Calculated properties

formula	space group	case	functional	remark	result
Au2BrCs3	Immm	-	vdW-DF3-opt1	-	V/N 44.8 Å^3/atom
Hg5S4Se	I-4	-	GGA-PBEsol	-	E_form -0.20 eV atom⁻¹
Au2HgScSi2	P-6m2	+1.5% (0001) biaxial strain	M06-SX	-	DOS near EF (about ±0.2 eV) 0.232 states/eV per atom
Ca2MgRu2	Immm	-	HSE	-	calculated electronic band gap 0.00 eV
BaLi2P2Sr	P-3m1	-	SevenNet-l3i5 (machine-learned potential)	-	Voigt–Reuss–Hill shear modulus 26.89 GPa; isotropic Young's modulus in the Voigt–Reuss–Hill (VRH) scheme 65.79 GPa; C11 82.67 GPa; C12 13.80 GPa; C13 27.90 GPa; C33 54.13 GPa
O6Sb2SnSr	R3	+4.5% [0001] uniaxial strain	r²SCAN	doubtful	static k value 6.9
HfMoSe2Te2	P-6m2	-	EV93	-	DOS near EF (about ±0.2 eV) 0.377 states/eV per atom
Al4SeS3H4	P1	-	HSE06+D3(BJ)	-	E_form -0.64 eV atom⁻¹